Computed values

one Ni interstitial in phosphorus-doped silica glass with one P per eight Si, net charge 0, mean of per-cell minimum-energy sites / r2SCAN (remark: this method missed its lab check; the glass is a bond-switching model) / distance from Ni to its nearest atom 1.84 Å
aqueous-phase scission of the Si-O linkage by H3PO4 with H3O⁺ in the Si(CH3)(OH)2-OSiH3 cluster representing a low-κ organosilicate dielectric, 1 M pre-complexed etchant, +3 explicit H2O, associative route / ωB97M-V/SMD//B3LYP-D4 (remark: this method missed its lab check) / Gibbs energy barrier at 25 °C (largest rise from the reactants or any minimum reached first) 83.4 kJ/mol / log10 of the Eyring rate per bond in s⁻¹ (25 °C, 1 mol/L of preassociated etchant) -1.8
aqueous cleavage of the Si-O bond of Si(C(CH3)3)(CH3)2-OSiH3 (a cluster model of a silylated oxide or low-k film) by acid hydrolysis with H3O⁺, explicit solvation by 3 extra waters, 1 molar etchant, direct channel, not via an adduct / PBE0-D3(BJ)/SMD//B3LYP-D4 (remark: this method missed its lab check; probably too high, as the hydronium must stay beside the bond) / Gibbs energy of the reactant complex relative to the separated reactants (25 °C) 30.5 kJ/mol / Gibbs energy of the transition state relative to the separated reactants (Si-O forms, Si-O breaks and H transfer, 25 °C) 116.7 kJ/mol / Gibbs energy of the product complex relative to the separated reactants (25 °C) 43.8 kJ/mol
Ni(tmeda)Cl2(ads) + Si(ads) → Ni(tmeda)Cl(ads) + SiCl(ads) on Ni(111), tmeda: tetramethylethylenediamine / r2SCAN+rVV10//rev-vdW-DF2 (remark: this method puts whole depositions too far uphill) / reaction energy (each species adsorbed separately) -0.93 eV
initially bare Rh(111), after adsorbing 5.4 Cl per nm², reaction 1/2 Cl2(g) → Cl(surface), 0.75 nm² cell / rev-vdW-DF2//r2SCAN+rVV10 (remark: r2SCAN+rVV10 missed its lab check; r2SCAN+rVV10's magnetism here may be an artefact) / mean reaction energy (from zero up to this coverage) -2.10 eV / mean reaction energy (from 4.0 per nm² up to this coverage) -1.98 eV
intergranular diffusion of Zr along the Σ5 (310)[001] symmetrical tilt boundary in fcc Cu / RPBE (remark: the same calculation in r2SCAN missed its lab check) / energy of the substitutional Zr above the most stable state of Zr there 0.00 eV / energy of the pair of substitutional Zr and a vacancy on Cu sites above the most stable state of Zr there 0.54 eV / energy of the Zr interstitial or interstitialcy above the most stable state of Zr there 0.23 eV
c-In2O3, nearest-neighbor Al_In–Mg_In pair, charge 0, spin 1/2, on the In site with 6 O at a mean 2.18 Å and the In site with 6 O at a mean 2.19 Å, about C1 symmetry, nucleus: Al with 6 O at 1.92 to 2.02 Å, part of the defect, 1.97 Å from the atom with the most spin / r2SCAN on HSE06 geometries (remark: a lower, rearranged state exists) / quadrupole coupling eQVzz/h of ²⁷Al 4.32 MHz / net spin on the atom (in its Voronoi cell) -0.009 electrons
A-type La2O3, Sn_La, total magnetization (μB): 0 for q = +1, 1 for q = 0, metastable minimum for q = 0 / r2SCAN (remark: one charge is never the lowest (negative U); one vibration describes it poorly; the host also self-traps holes; such values missed their lab check) / emission width at 0 K (hole capture at charge 0) 0.41 eV
aqueous cleavage of the Zn-O bond of Zn(OH)(H2O)2-OSn(OH)3 (a cluster model of an oxide of In, Ga, Zn or Sn, such as IGZO or ITO) by HF with H3O⁺, 3 additional explicit water molecules, 1 M preassociated etchant, incoming ligand binds to the metal first / PBE0-D3(BJ)/SMD//B3LYP-D4 (remark: this method missed its lab check; the change with temperature is unreliable; the metal has fewer neighbors than in many solids, so may react far more easily than its film; the metal may hold too few waters; ωB97M-V's barriers on metals are below measured ones; forms with a further bridge, which can be much lower, were left out) / log10 of the Eyring rate per bond in s⁻¹ (80 °C, 1 mol/L of preassociated etchant) 8.3
O2 Ru1 (#136), migration of the sulfur interstitial, highest saddle for diffusion along [001], S coordinated by 2 O and 1 Ru, host Ru off lattice sites / r2SCAN (remark: run without spin, though r2SCAN would give the crystal moments) / Bader charge of S 1.06 e / Bader volume of S 10.8 Å³
aqueous oxidation of the Si-H bond of SiH-H on an edge of a ten-atom cage cut from silicon and capped with H, as on a (100) face (a cluster model of silicon) by H2O2 with F⁻, 3 additional explicit water molecules, 1 M preassociated etchant, stepwise oxidation / ωB97M-V/SMD//B3LYP-D4 (remark: this method missed its lab check) / Gibbs energy of the reactant complex relative to the separated reactants (25 °C) 24.8 kJ/mol / Gibbs energy of the first transition state relative to the separated reactants (Si-O forms and 2 H transfers, 25 °C) 74.0 kJ/mol / Gibbs energy of the intermediate relative to the separated reactants (adduct, 25 °C) 70.5 kJ/mol / Gibbs energy of the second transition state relative to the separated reactants (H-O forms, Si-H breaks, O-O breaks and H transfer, 25 °C) 126.6 kJ/mol / Gibbs energy of the product complex relative to the separated reactants (25 °C) -404.1 kJ/mol
amorphous In-Ga-Zn oxide (In:Ga:Zn = 2:1:3), Zn atom (bonded to 4 O; 3.74 Å from the defect) at interstitial H (charge +1; as a hydroxyl; nearest metals Zn at 2.2 Å, Zn at 2.4 Å, Zn at 2.4 Å, Zn at 2.5 Å and Zn at 3.2 Å) / r2SCAN (remark: not checked against measurements; a learned potential made the glass; includes a lasting rearrangement of the glass; without the cell's charged background, about 0.2 eV higher per unit of positive charge; with the core hole its sign may differ) / initial-state Zn 1s binding-energy shift (relative to its element's mean in the defect-free film) -0.40 eV / initial-state Zn 1s binding-energy shift (relative to the same atom without the defect) 0.04 eV
F-43m BAs with [Si_B] = 1.1×10²¹ cm⁻³ (3.12% of B sites), regularly spaced neutral dopants, constrained to the pristine r2SCAN cell, no SO coupling / HSE06 on r2SCAN geometries (remark: not checked against measurements) / dopant scattering potential for electrons (rms matrix element times cell volume, between states 0.66 Å⁻¹ apart and 0.01 eV from the band edge) 18 eV Å³
adsorbate-free Mo(110), band of the W-F stretch of F bonded to W (one mode per cell) at the reacting site after the step WF6 → WF5* + F*, 1.1 nm² per periodic cell / r2SCAN+rVV10 (remark: such values missed their lab check in r2SCAN+rVV10; the product may have lower forms) / harmonic wavenumber 620 cm-1
H2O2 on aminated m-HfO2(001) with 3.8 nm⁻² of bridging NH2 and 3.8 nm⁻² of bridging OH, molecularly adsorbed at 0.95 per nm² / r2SCAN+rVV10 (remark: not checked against measurements; the surface is metastable, as it has a lower form) / adsorption energy (negative if bound) -1.11 eV
C1 Ti1 (#225), antimony diffusing by the vacancy mechanism, substituting for C, as a complex with a vacant C site / r2SCAN (remark: this method missed its lab check) / activation energy of diffusion at a fixed vacancy concentration 2.85 eV
Co1 Si2 (#225), random distribution of interstitial carbon, 5.8 per 100 host sites, initial site from a DFT search / PBEsol (remark: the interstitials may not be on their most stable site) / density of states at the Fermi level 0.28 states/(eV atom)
Al1 N1, nearest-neighbor Sc_Al–H_i pair, total magnetization (μB): 0 for q = +1, 1 for q = 0, metastable minimum for q = 0 / HSE06 (remark: one charge is never the lowest (negative U)) / mass-weighted displacement ΔQ between the charge states (+1/0) 1.73 amu^½ Å / largest displacement of an atom between the charge states (+1/0) 0.18 Å
F on O's site in amorphous In-Ga oxide (In:Ga = 1:5), mean over sites / HISS (remark: a learned potential made the glass; not checked against measurements; a lower hop is often missed; one hop doesn't show how mobile it is) / lowest single-hop barrier (charge +1, F moves to another place) 1.53 eV
gaseous Hf(NEt2)2, name: bis(diethylamido)hafnium / binary-encounter-Bethe (BEB) theory on G0W0 levels//ωB97X-D3(BJ) (remark: not checked against measurements) / electron-impact ionization rate coefficient (Maxwellian electrons, kT = 2 eV) 3.8e-15 m³/s / electron-impact ionization rate coefficient (Maxwellian electrons, kT = 3 eV) 1.7e-14 m³/s / electron-impact ionization rate coefficient (Maxwellian electrons, kT = 5 eV) 7.2e-14 m³/s / electron-impact ionization rate coefficient (Maxwellian electrons, kT = 10 eV) 2.9e-13 m³/s
Zn on Hf's site near the interface of amorphous HfO2 on amorphous InGaZn4O7, 5.9 Å into the amorphous HfO2 from interface 1, at a site bonded to 6 O / HSE06 (remark: one site in one model) / net spin moment (charge state -2) 0.00 μB / length of the Zn atom's shortest bond, to O (charge state -2) 1.940 Å / intrinsic atomic orbital (IAO) charge of the Zn atom (charge state -2) 1.54 e
magnesium interstitial in amorphous W39Si23N38, relaxed from the largest voids, site-averaged / RPBE on r2SCAN geometries (remark: the same calculation in r2SCAN missed its lab check; a learned potential made the glass; the glass settled further at some sites; a lower path may be missing; single hops understate the barrier to diffusion) / barrier of the easiest single hop 1.92 eV / solution energy at the easiest hop's saddle (against bulk Mg) 1.09 eV
reaction CH3* → CH2* + H* on Ni-terminated δ-Ni2Si(100) (axes b < a < c) precovered with 7.6 CH3 per nm², slab cell with a surface area of 1.05 nm² / optB88-vdW//rev-vdW-DF2 (remark: not checked against measurements; the layer rearranges into a higher form than its reference, and a lower one may exist; the search may have missed a lower arrangement of the layer) / reaction energy (each species adsorbed separately) 0.39 eV
Al(CH3)ClI* → AlClI* + CH3* on the Al/Cu-terminated η2-CuAl(001) surface, indexed with b < c < a / harmonic transition-state theory on optB88-vdW//rev-vdW-DF2 (remark: the same calculation in rev-vdW-DF2 missed its lab check on barriers; no saddle was found on the path) / log10 of the forward rate constant in s⁻¹ (200 °C) 7.7 / log10 of the forward rate constant in s⁻¹ (300 °C) 8.8 / log10 of the forward rate constant in s⁻¹ (400 °C) 9.6 / log10 of the backward rate constant in s⁻¹ (300 °C, per site at unit coverages) 10.3 / log10 of the reaction probability per collision from the gas (300 °C) 0.0
loss of one O atom from adsorbed CO2 to the Hf/N-terminated HfN(100) surface, leaving CO* and O* / optB88-vdW//rev-vdW-DF2 (remark: the same calculation in rev-vdW-DF2 missed its lab check) / activation barrier from the adsorbed reactant 0.25 eV / energy of the transition state relative to the gas-phase reactant -1.58 eV
ordered AlSb0.5As0.5 (#115), N_As, ordered alloy / r2SCAN+rVV10 / Bader charge of the N atom (defect charge 0) -2.47 e
the gas-phase dissociative ionization e⁻ + Nb(tBu)F4 → Nb(tBu)F3 + F⁺ + 2 e⁻ / PBE0-D3(BJ)//ωB97X-D3(BJ) (remark: not checked against measurements) / thermochemical threshold energy at 0 K 22.63 eV
clean (0001) face of β-Si3N4, reaction WF5* → WF4* + F* (further dissociation; following WF6 → WF5* + F*; the grafted W is bonded to three N of the surface), in-plane supercell area 1.50 nm² / r2SCAN+rVV10 (remark: the starting surface has a lower form) / F-Si distance at the transition state (a bond that the reaction forms) 4.14 Å / W-F distance at the transition state (a bond that the reaction breaks) 2.11 Å / lower bound on the transition state's imaginary frequency 168 cm-1
gas-phase ligand exchange Ir(acac)(cod) + SiH(CH3)3 → IrH(cod) + Si(CH3)3(OC(CH3)(CHC(CH3)(O))), acac: acetylacetonate, cod: 1,5-cyclooctadiene / PW6B95-D3(BJ) on a saddle from the learned potential OrbMol-v2 (remark: not checked against measurements; DFT didn't confirm this saddle) / transition-state electronic energy relative to the separated reactants (singlet path, step 1 of 2) -1.5 kJ/mol
*CH2CCH + *O → *CHCCH + *OH on Ir(100) / optB88-vdW//rev-vdW-DF2 (remark: the same calculation in rev-vdW-DF2 missed its lab check) / activation barrier from the separately adsorbed reactants 1.01 eV
bare Al(111), ordered monolayer of the amine C12H27N (R-NH2 → RNH2*, R = dodecyl) / optB88-vdW on rev-vdW-DF2 geometries (remark: this kind of calculation missed its lab check) / packing density with the lowest energy per molecule (out of 3.63, 4.15 and 4.84) 3.63 molecules/nm²
Ir1 O2 (#136), bound S–vacancy pair, with the vacancy on the O site, / r2SCAN+rVV10 on rescaled r2SCAN geometries (remark: not checked against measurements) / log10 of the vacancies per host atom needed to trap half of the S (100 °C) -73.5 / log10 of the vacancies per host atom needed to trap half of the S (400 °C) -40.8 / log10 of the vacancies per host atom needed to trap half of the S (800 °C) -25.6